r2SCAN+SOC predicts that the (110) surface of MoIr (P4/mmm) (9.7 Å film) has a workfunction of 4.64 eV.
LDA gives Br substituting for S (site 1 of 2) in a sheet of ZrTiSnS6 (1 in 24) a workfunction of 6.05 eV.
vdW-DF2 gives the (110) surface of Y5CuIn4 (P4/mmm) (7.4 Å film) a workfunction of 3.87 eV.
HSE06 predicts that a (110)-oriented surface of TiIr4Al5 intermetallic (#123) (d_slab = 4.2 Å) has a workfunction of 4.77 eV.
r2SCAN predicts that a (110)-oriented surface of Hf5MnRh4 intermetallic (#123) (d_slab = 6.8 Å) (remark: doubtful) has a workfunction of 4.02 eV.
HSE06 predicts that the (100) surface of SrRu2GeAs (I4mm) (8.5 Å film) has a workfunction of 3.88 eV.
PBEsol gives a (100)-oriented surface of lanthanum copper nickel germanide (LaCuNiGe2) (#129) (d_slab = 8.4 Å) a workfunction of 4.01 eV.
PBEsol predicts that a (001)-oriented surface of molybdenum aluminum carbide (Mo3Al2C) (#213) (d_slab = 3.4 Å) has a workfunction of 4.27 eV.